Q: What does r²SCAN+rVV10 give for the (103) surface of Cu2BeGeTe4 in I-4 (ending in Cu over Te)?
A: The work function is 5.37 eV.

Q: What does r²SCAN give for the (1 0 1) tetragonal Y₅Al₂Sb surface in I4/mcm, no. 140 (terminated by half a plane of Y over Y and Al)?
A: The work function is 2.91 eV.

Task: estimate the r²SCAN result for the (112̄1) hexagonal TiCrP surface in P6̄2m, no. 189 (terminated by CrP over Ti).
Answer: work function 4.21 eV

Task: estimate the r²SCAN result for the (2 0 1̄) monoclinic Ti₅TaC₄ surface in C2/m, no. 12 (terminated by Ti over 2 C).
Answer: work function 3.53 eV

Task: estimate the r²SCAN result for the (100) surface of Zr5AlPb2 in I4/mcm (ending in Zr over Pb).
Answer: work function 4.06 eV

Task: estimate the r²SCAN+rVV10 result for the (101̄2) hexagonal CaAgBi surface in P6₃mc, no. 186 (terminated by Bi over Ag and 2 Ca).
Answer: work function 4.18 eV

Task: estimate the r²SCAN result for the (0001) hexagonal YNiAl surface in P6̄2m, no. 189 (terminated by Y₃Ni over Ni₂Al₃).
Answer: work function 3.21 eV

Task: estimate the r²SCAN result for the (101) surface of WMo5Al2 in P-4m2 (ending in half a plane of Al over WMo).
Answer: work function 4.51 eV

Q: What does r²SCAN give for the (011̄2) trigonal LaYPt₂Ga₂ surface in P3̄m1, no. 164 (terminated by Pt over Ga)?
A: The work function is 3.02 eV.

Task: estimate the r²SCAN result for the (2 1 1) cubic Ca₄Rh₃H₁₂ surface in Im3̄m, no. 229 (terminated by 3 H (out of 4 H) over Ca₂Rh₂).
Answer: work function 3.36 eV

Q: What does r²SCAN give for the (1 0 1) tetragonal ZrVGe surface in I4/mmm, no. 139 (terminated by half a plane of Zr over Ge)?
A: The work function is 3.86 eV.

Q: What does r²SCAN give for the (111) surface of TaV4W in F-43m (ending in Ta over V)?
A: The work function is 4.06 eV.

Q: What does r²SCAN give for the (101) surface of ScTiCu4Ga2 in P4/mmm (ending in ScTi over Cu)?
A: The work function is 2.87 eV.

Task: estimate the r²SCAN result for the (1 1 0) orthorhombic Sc₅In₂Te₂ surface in Cmce, no. 64 (terminated by Sc over Sc and In).
Answer: work function 3.18 eV

Q: What does r²SCAN give for the (1 1 0) α′-FeCo surface (terminated by FeCo over FeCo)?
A: The work function is 4.92 eV.

Task: estimate the r²SCAN result for the (0001) surface of BaY2S3 in P-3m1 (ending in half a plane of Ba over S).
Answer: work function 2.60 eV

Task: estimate the r²SCAN result for the (110) surface of Sc3ZnN in Pm-3m (ending in half a plane of Sc over ScZnN).
Answer: work function 2.64 eV

Q: What does r²SCAN give for the (101̄1) hexagonal V₄GeC₂As surface in P6̄m2, no. 187 (terminated by V over C)?
A: The work function is 3.59 eV.

Task: estimate the r²SCAN result for the (100) surface of MgAg2Zn in Fm-3m (ending in 2 Ag over MgZn).
Answer: work function 4.17 eV

Q: What does r²SCAN give for the (011̄2) rhombohedral LaCr₆S₈ surface in R3̄, no. 148 (terminated by half a plane of S over Cr)?
A: The work function is 4.89 eV.

Task: estimate the r²SCAN result for the (1 0 0) cubic Tb₄FeGa₁₂ surface in Im3̄m, no. 229 (terminated by Ga over Tb₄Ga₂).
Answer: work function 3.39 eV

Task: estimate the r²SCAN result for the (2 0 1̄) monoclinic Ta₅Se₈ surface in C2/m, no. 12 (terminated by half a plane of Ta over Se).
Answer: work function 4.13 eV

Q: What does r²SCAN give for the (101̄1) rhombohedral Zr₃Pd₄ surface in R3̄, no. 148 (terminated by Pd over Zr)?
A: The work function is 3.66 eV.

Task: estimate the r²SCAN result for the (1 1 0) A15 Ta₃Au surface in Pm3̄n, no. 223 (terminated by Ta over Ta and Ta).
Answer: work function 3.64 eV

Q: What does r²SCAN give for the (1 0 0) monoclinic La₃Ni₄Al₂ surface in C2/m, no. 12 (terminated by La over Ni)?
A: The work function is 2.43 eV.

Q: What does r²SCAN give for the (1 1 1) cubic BaLaRh₄ surface in F4̄3m, no. 216 (terminated by half a plane of Rh over La)?
A: The work function is 2.62 eV.

Task: estimate the r²SCAN result for the (111) surface of GaV4S8 in F-43m (ending in V over 3 S).
Answer: work function 4.23 eV

Q: What does r²SCAN give for the (0 1 0) orthorhombic TaNb₅ surface in Cmmm, no. 65 (terminated by 2 Nb over TaNb)?
A: The work function is 3.57 eV.

Q: What does r²SCAN give for the (1 1 0) surface plane of cubic ScB₁₂ (scandium dodecaboride) in Fm3̄m, no. 225 (terminated by half a plane of ScB₂ over 5 B)?
A: The work function is 4.00 eV.

Q: What does r²SCAN give for the (1 0 0) orthorhombic YCr₂SiC surface in Cmcm, no. 63 (terminated by YCr₂SiC over YCr₂SiC)?
A: The work function is 4.03 eV.

Task: estimate the r²SCAN+rVV10 result for the (110) surface of antiperovskite La3InN in Pm-3m (ending in half a plane of La over LaInN).
Answer: work function 2.35 eV

Task: estimate the r²SCAN result for the (0 1 0) monoclinic Sc₅GeSe₅ surface in C2/m, no. 12 (terminated by Sc₅GeSe₅ over Sc₅GeSe₅).
Answer: work function 3.82 eV